Within DFT (r2SCAN), ScPt₂ZnGa₂ (P3̄m1, no. 164) is found to have an optical reflectivity R at 450 nm of 46 %, an optical reflectivity R at 550 nm of 51 %, an optical reflectivity R at 633 nm of 54 % and an optical reflectivity R at 650 nm of 57 %.